Computed values

r2SCAN with HSE06 band edges run on bismuth magnesium vanadium oxide BiMgVO5 in P2_1/c, monoclinic, N_O center, Wyckoff 4e, x = 0.3, y = 0.57, z = 0.83 finished: FWHM at 300 K of the luminescence from electron capture by a centre of charge 0 = 0.67 eV
DFT-r2SCAN run on 4H-SiC, P_Si-S_C associate finished: charge-state transition level (3+/2+) referenced to the VBM = 0.90 eV, charge-state transition level (2+/1+) referenced to the VBM = 1.04 eV
r2SCAN+rVV10 with HSE06 band edges run on 1T-PtS2, Cl_S center finished: unpaired electron count at charge +1 = 0.00, unpaired electron count at charge 0 = 1
r2SCAN with HSE06 band edges run on Bi6HfO8(PO4)2 in C2, F on O's site, site 2b at 0 0.76 0.5, in the growth that favours it most finished: defect formation energy at the valence band maximum (q = +1) = -2.17 eV, defect formation energy at the valence band maximum (q = 0) = 1.67 eV, defect formation energy at the valence band maximum (q = -1) = 5.52 eV
DFT-r2SCAN run on MgCu2SiSe4(010) slab in Pmn2_1, orthorhombic, 2 Se termination above 2 Cu, from the bulk band edges finished: EA = 3.70 eV
DFT-r2SCAN run on CaCN2 in R-3m, rhombohedral, V_C^0 center, carbon-rich environment finished: formation energy before relaxation = 9.08 eV, Δμ_tot = 2 μ_B
DFT-HSE06 run on mercury cadmium telluride HgCd3Te4 in P-4m2, tetragonal, (100)-oriented surface, Cd2Te2 termination above HgCdTe2, from the bulk band edges finished: EA = 4.46 eV
DFT-r2SCAN run on NiLaBN in P4/nmm, tetragonal, V_B^0 center, boron-rich environment finished: formation energy before relaxation = 2.52 eV, Δμ_tot = 0.0 μ_B
DFT-r2SCAN run on quartz (SiO2) in P3_221, trigonal, Mg_Si-Na_i associate (remark: the host may rearrange around Mg_Si–Na_i(+2); the host may rearrange around Mg_Si–Na_i(+1)) finished: charge-state transition level (2+/1+) referenced to the VBM = -0.25 eV
r2SCAN with HSE06 band edges run on HfZrO4 in P21, F on O's site, site 2a at 0.43 0.14 0.37, in the growth that favours it most finished: defect formation energy at the valence band maximum (q = +1) = -4.28 eV, defect formation energy at the valence band maximum (q = 0) = 0.66 eV, defect formation energy at the valence band maximum (q = -1) = 6.08 eV
r2SCAN with HSE06 band edges run on podlesnoite (BaCa2C2O6F2), La_Ba center (remark: further charges may be stable) finished: unpaired electron count at charge +1 = 0.00, unpaired electron count at charge 0 = 1
DFT-HSE06 run on silver gold sulfide AgAuS4 in P2/c, monoclinic, (010)-oriented surface, Ag termination above 2 S, from the bulk band edges finished: EA = 4.24 eV
DFT-r2SCAN run on Ba3V1.5P0.5O8 in R-3m, rhombohedral, random-alloy phase finished: ΔH_f = -3.15 eV/atom
r2SCAN with HSE06 band edges run on magnesium zinc oxide Mg2ZnO3 in P-3m1, trigonal, V_Mg center finished: charge-state transition level (1-/2-) referenced to the VBM = 1.29 eV, charge-state transition level (1-/2-) under the CBM = 3.68 eV
DFT-HSE06 run on diamond cubic Si, C_Si-Cl_i associate (remark: shallow levels aren't counted) finished: q_max (most positive stable charge) = 1 e, lowest stable charge state = -1 e
r2SCAN with HSE06 band edges run on LuYO4 in Cm, monoclinic, V_Lu center (remark: further charges may be stable) finished: zero-phonon energy for electron capture at a centre of charge -2 = 3.46 eV, Franck–Condon shift for electron capture at charge -2 = 1.27 eV, mean phonon energy ħω for electron capture at q = -2 = 90 meV, lower bound on the Huang–Rhys factor S for electron capture in charge state -2 = 14.2, classical barrier for electron capture by multiphonon emission at a center of charge -2 = 0.93 eV, photoluminescence peak energy for radiative recombination of a conduction-band electron with the defect in charge state -2 = 2.18 eV
r2SCAN+rVV10 run on indium aluminum antimonide InAl4Sb5 in Imm2, orthorhombic, (010)-oriented surface, AlSb termination above AlSb, AlSb and AlSb, from the bulk band edges finished: EA = 3.64 eV
r2SCAN with HSE06 band edges run on strontium yttrium aluminum oxide Sr6Y2Al4O15 in C2, monoclinic, Mg_Y center finished: charge-state transition level (0/1-) referenced to the VBM = 1.31 eV, charge-state transition level (0/1-) under the CBM = 4.41 eV
DFT-HSE06 run on cubic Y2O3, Si_Y-O_i associate (remark: shallow levels aren't counted) finished: lowest stable charge state = -3 e
r2SCAN+rVV10 with HSE06 band edges run on In2Li2SiSe6 in Cc, monoclinic, In_Si center finished: charge-state transition level (1+/0) referenced to the VBM = 0.56 eV, charge-state transition level (1+/0) under the CBM = 1.89 eV, charge-state transition level (0/1-) referenced to the VBM = 0.65 eV, charge-state transition level (0/1-) under the CBM = 1.81 eV
DFT-HSE06 run on AlCuTeSe(110) slab in Cc, monoclinic, Te termination above Al, from the bulk band edges finished: EA = 3.57 eV
r2SCAN with HSE06 band edges run on wolframite-type TaGaO4, N_O center, on the 4g position, fractional coordinates 0.27, 0.39, 0.42 finished: FWHM at 300 K of the luminescence from electron capture by a centre of charge 0 = 0.72 eV
r2SCAN+rVV10 with HSE06 band edges run on PdSe2O5 in C2/c, monoclinic, Cl_O center, Wyckoff position 8f (0.13, 0.23, 0.13) finished: charge-state transition level (1+/0) referenced to the VBM = 1.76 eV, charge-state transition level (1+/0) under the CBM = 1.09 eV, charge-state transition level (0/1-) referenced to the VBM = 2.27 eV, charge-state transition level (0/1-) under the CBM = 0.58 eV
DFT-r2SCAN run on Zr0.743Po0.257O2 in Fm-3m, cubic, random-alloy phase (remark: The cell didn't keep the structure that is given, since its atoms lie 0.38 Å (rms) from their sites, so its values are those of a distorted form) finished: volume per atom = 12.1 Å³ per atom
r2SCAN with HSE06 band edges run on silver cadmium aluminum sulfide AgCd2AlS4 in I-42m, tetragonal, V_Ag center (remark: further charges may be stable) finished: charge-state transition level (1+/0) referenced to the VBM = 0.08 eV, charge-state transition level (1+/0) under the CBM = 2.39 eV, charge-state transition level (0/1-) referenced to the VBM = 0.23 eV, charge-state transition level (0/1-) under the CBM = 2.24 eV
DFT-r2SCAN run on cobalt manganese silicide Co2MnSi in P4/mmm, tetragonal, V_Mn^0 center, manganese-rich environment finished: formation energy before relaxation = 3.10 eV, Δμ_tot = -6.8 μ_B
r2SCAN+U run on scandium tungsten oxide ScWO4 in Cmmm, orthorhombic, (111)-oriented surface, 2 O termination above ScW, from the bulk band edges finished: E_vac − E_VBM = 5.62 eV
DFT-r2SCAN run on LiZr2As3O12(10-14) slab in R-3c, rhombohedral, O termination above ZrO finished: energy of occupied surface states above the valence band maximum = 0.13 eV, onset of empty surface states below the bulk CB edge = 0.21 eV, mean in-plane tensile surface stress = -0.3 N/m
DFT-HSE06 run on monoclinic ZnAs2(001) slab, ZnAs termination above ZnAs and 2 As, from the bulk band edges finished: E_vac − E_VBM = 4.80 eV
DFT-r2SCAN run on AgMoO2(PO4) in P21/c, (010) surface, ending in Ag over O and AgO, from the bulk band edges finished: EA = 4.97 eV
DFT-r2SCAN run on dysprosium palladium silicide DyPd2Si2 in I4/mmm, tetragonal, (001)-oriented surface, a half-occupied layer of Dy termination above Si finished: displacement of surface dysprosium atoms away from the middle of the slab = -0.35 Å
r2SCAN with HSE06 band edges run on bismuth gallium oxide Bi25GaO39 in P1, triclinic, F_O center, lattice site 1a (0.97 0.59 0.1), growth environment most favourable for its incorporation finished: defect formation energy at the valence band maximum (q = +1) = -1.93 eV, defect formation energy at the valence band maximum (q = -1) = 4.10 eV